Simulation summary

* NbAsO5 (niobium oxide arsenate) [P-1, No. 2], compare: structure: PBEsol against the same structure relaxed again PBEsol energy relative to the lower-energy structure in its trial report 62 meV per atom